Compound & Space group & System & Method & Remark & Result \\
\hline
GaAs(110) slab with a single H adsorbed on every top-layer As and a single OH on every top-layer Ga & - & band of the torsion of OH bonded to Ga (the 2nd highest in wavenumber of 3 such; one mode per cell) at the reacting site after the step O-H* + MoO2Cl2 → O-MoO2Cl* + HCl, 1.4 nm² cell & r²SCAN+rVV10 & the product may have lower forms & harmonic normal-mode frequency 398 cm⁻¹; harmonic wavenumber after deuteration (H → D) 288 cm⁻¹ \\
α-cristobalite SiO2(101) with 4.9 single silanols per nm² & - & band of the Si-O stretch of OH bonded to Si (mixed with the bend of OH bonded to Si; motion of the slab's own bonds; 5 modes per cell) at the reacting site before the step O-H* + Hf(NEtMe)4 → O-Hf(NEtMe)3* + HNEtMe, 1.6 nm² cell & r²SCAN+rVV10 & such values missed their lab check in r2SCAN+rVV10 & intensity-weighted harmonic frequency ΣI_iω_i/ΣI_i 915 cm⁻¹; harmonic wavenumber after deuteration (H → D) 873 cm⁻¹ \\
bare MgO(100) & - & band of the symmetric C-H stretch of CH3 bonded to Mg and Si (one mode per cell) at the reacting site after the step SiMe3(NMe2) → SiMe3* + NMe2*, 1.4 nm² cell & r²SCAN+rVV10 & such values missed their lab check in r2SCAN+rVV10; the product may have lower forms & harmonic normal-mode frequency 2995 cm⁻¹; anharmonic frequency (Morse estimate) 2867 cm⁻¹; harmonic wavenumber after deuteration (H → D) 2153 cm⁻¹ \\
OH-functionalized Si(111) surface with one group bonded to each top-layer Si & - & band of the torsion of OH bonded to Si (mixed with the motion of the slab's own bonds; 5 modes per cell) at the reacting site before the step O-H* + HfCl4 → O-HfCl3* + HCl, 1.2 nm² cell & rev-vdW-DF2 & an idealized termination; less sure, as it couples to atoms that were held & intensity-weighted harmonic frequency ΣI_iω_i/ΣI_i 324 cm⁻¹ \\
zinc blende SiGe & - & vacancy–O complex (V$_{\mathrm{Ge}}$–O$_{\mathrm{i}}$), an ordered alloy, charge 0, C2v symmetry, local vibrational mode: the 3rd highest of 5, mostly of atoms other than the defect's O & HSE06 at r²SCAN's lattice & - & ω$_{harm}$ (64-site cell, 1 k-point) 434 cm⁻¹ \\
clean Ir(111) & - & band of the rock of CH3 bonded to N (the 3rd highest in wavenumber of 3 such; one mode per cell) at the reacting site before the step SiMe3* → SiMe2* + Me* (earlier: SiMe3(NMe2) dissociates at its bond to NMe2), 1.0 nm² cell & r²SCAN+rVV10 & such values missed their lab check in r2SCAN+rVV10 & harmonic normal-mode frequency 1072 cm⁻¹; harmonic wavenumber after deuteration (H → D) 826 cm⁻¹ \\
NH$_{2}$/NH-terminated β-Si$_{3}$N$_{4}$(0001) (6.0 NH$_{2}$ nm⁻², 6.0 NH nm⁻²) & - & gain peak (mostly the antisymmetric Si-N stretch of N bonded to Hf and two Si) in the infrared difference spectrum (after less before, reacting groups only, field normal to the surface, 20 cm-1 line width) of the step N-H* + N-HfCl3* → (N)2HfCl2* + HCl (earlier: HfCl4 binds at N-H and loses Cl as HCl), 1.5 nm² cell & r²SCAN+rVV10 & such values missed their lab check in r2SCAN+rVV10; the product may have lower forms & harmonic normal-mode frequency 1103 cm⁻¹ \\
sinoite (disilicon dinitride oxide) & - & P–P complex (P$_{\mathrm{Si}}$–P$_{\mathrm{Si}}$), charge 0, C1 symmetry, local vibrational mode: the highest of 2, mainly a stretch of N-P & RPBE at r²SCAN's lattice & its lab check passed, but had no case like this & mode frequency (harmonic) 1271 cm⁻¹ \\
hafnium orthosilicate & No. 141 & F–Ti complex (F$_{\mathrm{O}}$–Ti$_{\mathrm{Hf}}$), charge -1, Cs symmetry, local vibrational mode: the only one, mainly a stretch of Si-F, in a phonon gap & r2SCAN & its lab check passed, but had no case like this & mode frequency (harmonic) 757 cm⁻¹; ω$_{harm}$ (²⁸Si → ³⁰Si at one Si 1.64 Å from defect F) 747 cm⁻¹ \\
monoclinic ZrO2 & P21/c & Al on Zr's site next to C on O's site, charge +1, at a 3-fold site of O, C1 symmetry, local vibrational mode: the only one, an asymmetric O-C-Al stretch & PBEsol at r²SCAN's lattice & its lab check passed, but had no case like this & mode frequency (harmonic) 981 cm⁻¹ \\
germanium (100)-(2×1) surface with one SH group and one hydrogen atom per dimer and the groups lined up on one side of the row & - & band of the antisymmetric Hf-Cl stretch of Cl bonded to Hf (one mode per cell) at the reacting site after the step S-H* + HfCl4 → S-HfCl3* + HCl, 1.3 nm² cell & r²SCAN+rVV10 & the product may have lower forms & harmonic normal-mode frequency 335 cm⁻¹; harmonic wavenumber after deuteration (H → D) 335 cm⁻¹ \\
Ru(0001), with a quarter layer of O in hcp hollows (2×2) & - & band of the torsion of CH3 bonded to three Ru (one mode per cell) at the reacting site after the step AlMe3 → AlMe2* + Me*, 1.0 nm² cell & r²SCAN+rVV10 & such values missed their lab check in r2SCAN+rVV10; the product may have lower forms & harmonic normal-mode frequency 350 cm⁻¹; harmonic wavenumber after deuteration (H → D) 255 cm⁻¹ \\
A-type lanthanum(III) oxide & - & Al–Sr complex (Al$_{\mathrm{La}}$–Sr$_{\mathrm{La}}$), charge -1, C1 but nearly Cs symmetry, local vibrational mode: the 3rd highest of 4 & RPBE at r²SCAN's lattice & its lab check passed, but had no case like this & mode frequency (harmonic) 641 cm⁻¹ \\
hydroxyl-terminated α-Al$_{2}$O$_{3}$(0001) (15.3 μ-OH/nm²) & - & band of the O-H stretch of hydrogen-bonded OH bonded to three Al (one mode per cell) at the reacting site after the step O-SiMe3* + Al2Me6 → O-Al2Me5* + SiMe4 (earlier: SiMe3(NMe2) binds at O-H and loses NMe2 as HNMe2), 1.4 nm² cell & rev-vdW-DF2 & such values missed their lab check in r2SCAN+rVV10; the product may have lower forms & harmonic normal-mode frequency 3039 cm⁻¹ \\
amorphous InGaZnO$_{4}$ with 6.9 OH/nm² & - & band of the Ga-O stretch of OH bonded to Ga (one mode per cell) at the reacting site after the step O-H* + SiMe3(NMe2) → O-SiMe3* + HNMe2, 1.2 nm² cell & r²SCAN+rVV10 & such values missed their lab check in r2SCAN+rVV10; one small patch, and a learned potential made the glass; the product may have lower forms & harmonic normal-mode frequency 623 cm⁻¹ \\
ferroelectric orthorhombic hafnium dioxide & - & Ta–H complex (Ta$_{\mathrm{Hf}}$–H$_{\mathrm{i}}$), charge 0, C1 symmetry, local vibrational mode: the highest of 3, mainly a stretch of Ta-H & r2SCAN & - & mode frequency (harmonic) 1839 cm⁻¹; harmonic frequency with the defect's H replaced by D 1308 cm⁻¹ \\